* ScAl7N8 (space group Cm), Ba(Sc), ordered alloy, elemental reference states for all atomic chemical potentials: r2SCAN with HSE06 band edges (remark: not converged with the cell's size; not checked against measurements) ΔH_f (E_F = E_VBM + E_g/2) 7.23 eV, lowest-formation-energy charge state at midgap -1 e
* indium mononitride (InN), Mg(i), Δμ_i = 0 for all elements, relative to the elemental phases: rev-vdW-DF2 with HSE06 band edges (remark: an unsure finite-size correction; a lower state may be missing; not checked against measurements) ΔH_f (E_F = E_VBM + E_g/2) -1.08 eV, lowest-formation-energy charge state at midgap 2 e
* rutile titanium(IV) oxide, Y(Ti), Δμ_i = 0 for all elements, relative to the elemental phases: r2SCAN with HSE06 band edges (remark: not checked against measurements) ΔH_f (E_F = E_VBM + E_g/2) 0.76 eV, lowest-formation-energy charge state at midgap -1 e
* β-trisilicon tetranitride, Pd(i), Δμ_i = 0 for all elements, relative to the elemental phases: r2SCAN with HSE06 band edges (remark: a lower state may be missing; not checked against measurements) ΔH_f (E_F = E_VBM + E_g/2) 2.85 eV, lowest-formation-energy charge state at midgap 0.00 e
* sapphire (aluminum(III) oxide), S(O), Δμ_i = 0 for all elements, relative to the elemental phases: rev-vdW-DF2 with HSE06 band edges (remark: not checked against measurements) ΔH_f (E_F = E_VBM + E_g/2) 7.02 eV, lowest-formation-energy charge state at midgap 0.00 e
* bixbyite lanthanum sesquioxide, Bi(La), Wyckoff site 8a, coordination number 6 with O ligands, mean distance 2.45 Å, each chemical potential equal to the energy per atom of the pure element: rev-vdW-DF2 with HSE06 band edges (remark: not checked against measurements) ΔH_f (E_F = E_VBM + E_g/2) 5.70 eV, lowest-formation-energy charge state at midgap 0.00 e
* zinc blende GeSi, Sn(Ge), Δμ_i = 0 for all elements, relative to the elemental phases: r2SCAN with HSE06 band edges (remark: not checked against measurements) ΔH_f (E_F = E_VBM + E_g/2) 0.56 eV, lowest-formation-energy charge state at midgap 0.00 e
* 2H-MoS2 (space group P63/mmc), interstitial Zn, with the pure elements as reservoirs: HSE06 hybrid DFT (remark: a lower state may be missing; not checked against measurements) ΔH_f (E_F = E_VBM + E_g/2) 1.60 eV, lowest-formation-energy charge state at midgap 1 e, charge-state +2 formation energy (E_F at the VB maximum) 0.30 eV, charge-state +1 formation energy (E_F at the VB maximum) 0.88 eV, charge-state 0 formation energy (E_F at the VB maximum) 1.78 eV